Computed values

r²SCAN+rVV10 gives TlSbP2Se6 in #4 a number of electrons in occupied 3p states per P atom of 3.0, a number of electrons in occupied 4p states per Se atom of 4.4 and a Se 4p-band center vs. VBM (occupied states) of -2.38 eV.